Computed values

When hexagonal gallium nitride (11-20)/α-CdP2(100) is calculated with r2SCAN+rVV10, the ideal work of separation is 0.98 J/m2, the shortest interatomic distance across the interface is 2.35 Å and the interface dipole potential step ΔV is 0.50 eV.